DFT results

Ba2TiMnSe6 (P-3m1) was studied in DFT-PBEsol, where its a-axis lattice constant equals 6.913 Å, its lattice parameter c equals 5.845 Å, its crystal density equals 5.844 g/cm3, its mean nearest-neighbour distance equals 2.657 Å and its average distance between Ba and its 12 nearest neighbours equals 3.491 Å.
Within hybrid DFT (HSE06), Ag2HgSnS2Se2 (C2) is found to have an a-axis lattice constant of 13.56 Å, a cell length b of 5.879 Å, a lattice parameter c of 5.897 Å and a conventional unit cell angle β of 115.4 deg.
Within r²SCAN+D3(BJ), Hf2TiS4Se2 (P-3m1) is found to have an a-axis lattice constant of 3.601 Å and a lattice parameter c of 17.72 Å.
ZrSeTe (P63mc) was studied in r²SCAN+D3(BJ), where its a-axis lattice constant equals 3.892 Å, its lattice parameter c equals 13.20 Å, its crystal density equals 5.712 g/cm3, its mean nearest-neighbour distance equals 2.760 Å and its average interlayer distance d equals 6.600 Å.